First-principles data

rock-salt ScS in Fm-3m, Cu substituting for Sc, 1 in 16 by DFT-PBEsol -> density of states within about 0.4 eV of the Fermi energy 0.483 states/eV per atom
D019 MoCo3 in P63/mmc, Zn substituting for Co, 1 in 18 by HSE12s -> density of states within about 0.4 eV of the Fermi energy 0.409 states/eV per atom, spin polarization near the Fermi level -0.03 %, net spin magnetic moment per cell 36.28 Bohr magnetons, maximum site-projected spin moment 2.302 Bohr magnetons
SrAgSi in No. 194 by DFT-HSE06 -> density of states within about 0.4 eV of the Fermi energy 0.581 states/eV per atom
Sr8Ca2B6PN11 in P4mm by DFT (LDA) -> density of states within about 0.4 eV of the Fermi energy 0.285 states/eV per atom